DFT results

- an O vacancy near the interface of Al2O3 on As-terminated In0.5Ga0.5As(001), 1.8 Å into the amorphous Al2O3 from interface 1, the upper As-terminated (001) face of In0.5Ga0.5As against Al2O3: HISS (remark: one site in one model; shallow levels aren't counted) charge state stable throughout the band gap of In0.5Ga0.5As 0.00 e